{"compound": "Fe5Ge", "space_group": "P-3m1, No. 164", "system": "native Fe interstitial (Fe_i)", "method": "r²SCAN", "single-atom iron binding energy in the host [eV]": -3.85, "V(host + one Fe atom) − V(host) [Å³]": 20.8, "ΔM_tot of the cell on adding one Fe atom [Bohr magnetons]": 2.93}